Calculated properties

* KVO₂ in No. 33, element: V: r2SCAN+U+V (U and V by linear response) r2SCAN+U+V band gap 2.30 eV
* Mn2CrCl6 in Pnnm, element: Cr: r2SCAN+U+V (U and V by linear response) r2SCAN+U+V band gap 4.00 eV
* NaMnO₂ in No. 15, element: Mn: r2SCAN+U+V (U and V by linear response) r2SCAN+U+V band gap 2.37 eV